Calculations on BaPb2Te3 (P-3m1) with SCAN+rVV10 yield a m$_h$* (harmonic average over directions) of 0.290 m_0.

With HSE06+D3, we obtain for C6H4BBrO2 (C2/c) (-1.5% biaxial strain in the (001) plane) (remark: doubtful) a m$_h$* (harmonic average over directions) of 2.897 m_0.

Calculations on Al$_3$N$_2$As (Cmc2$_1$) (+0.75% equibiaxial strain in (001)) with PBEsol yield a m$_h$* (harmonic average over directions) of 0.927 m_0, an energy relative to the unstrained structure of 1.368 meV/atom and an average in-plane normal stress (+ tensile, − compressive) of 2.214 GPa.

Calculations on YGaN$_2$ (R$\bar{3}$m) with r2SCAN-L yield a m$_h$* (harmonic average over directions) of 0.746 m_0.